## HfTaSi (space group Ima2)
PET-OMat-S (machine-learned potential) results
lowest optical phonon at the zone centre (negative if imaginary): 101.9 cm⁻¹

## PbZr4Ge (space group Imma, #74)
LDA results
density of states within about 0.4 eV of the Fermi level: 0.791 states/eV per atom

## GaCd2CuSe4 (space group I-4, #82), -3.6% biaxial strain in the (110) plane
r²SCAN results
remark: without LO-TO splitting
highest zone-center phonon frequency: 254 cm⁻¹

## In5NP4 (space group R3m, #160), +3% uniaxial strain along [0001]
r²SCAN results
energy relative to the unstrained cell: 7.992 meV/atom
uniaxial stress, positive in tension: 3.632 GPa

## Sn3Si4C3 (space group R3m), +3% biaxial strain in the (0001) plane, other dimensions held
HISS results
mean in-plane stress, positive in tension: 6.735 GPa

## SrTeF6 (space group C2/m)
GGA-PBEsol results
calculated band gap: 4.39 eV

## Sn2Ge3C5Si2 (space group P1, #1)
SevenNet-0 (machine-learned potential) results
bulk modulus: 108 GPa

## SrLiSb (space group P4/nmm, #129)
PBEsol on HSE06 bands with spin–orbit coupling results
electron mobility at 300 K (mean over directions): 77.34 cm²/(V s)
electron mobility at 300 K (in the basal plane): 115.3 cm²/(V s)
electron mobility at 300 K (along c): 1.394 cm²/(V s)
hole mobility at 300 K (mean over directions): 96.71 cm²/(V s)
hole mobility at 300 K (in the basal plane): 138.5 cm²/(V s)
hole mobility at 300 K (along c): 13.16 cm²/(V s)

## GaZn3Sr (space group I4mm, #107)
r²SCAN+SOC results
remark: doubtful: it includes the strain energy of another functional's geometry
formation energy: -0.33 eV per atom

## CN (space group Pnnm, #58), +2.4% biaxial strain in the (010) plane
r²SCAN results
longest distance from N to its first shell of neighbours: 1.492 Å
strain normal to the (010) plane: -1.268 %

## Hg2Au3 (space group I4/mmm, #139)
GGA-PBEsol results
remark: doubtful
density of states within about 0.2 eV of the Fermi level: 0.311 states/eV per atom

## MgVO3 (space group Cmcm)
PET-OMat-S+D3(BJ) (machine-learned potential) results
bulk modulus: 113 GPa